formula	space group	case	method	result	experiment
Ta₂Nb₂C₃(311̄)	No. 12	-	r2SCAN meta-GGA	r2SCAN molecular adsorption energy of H₂O -0.69 eV	-
Sr₂Hf₃O₈	No. 12	neutral oxygen vacancy (V(O)), μ_O at the O-rich limit	r2SCAN meta-GGA	defect formation enthalpy ΔHf 6.94 eV	-
rock-salt InAs	-	-	r2SCAN meta-GGA	bulk modulus B 72 GPa	bulk modulus 40.6 GPa (6-coordinate, high-pressure phase)
Ag2HgGeTe4	I-4	-	HSE06 with spin-orbit coupling where it matters, at 300 K	HSE06 density-of-states hole mass mdh 0.53 mₑ	-